DFT results

We ran DD-PBE0 on HSE06 geometries on the S–Ge complex (S_N–Ge_Al) in wurtzite AlN [P63mc] (charge +1, spin 1/2, about Cs symmetry, nucleus: Al with 4 N at 1.88 to 1.90 Å, 4.92 Å from the atom with the most spin, mean of 2 alike) (remark: this charge is never the stable one; the isotropic part lacks core polarization) and found that its isotropic hyperfine parameter a for ²⁷Al is 16.5 MHz and its ²⁷Al dipolar hyperfine coupling b (A∥ = a_iso + 2b) is 1.01 MHz.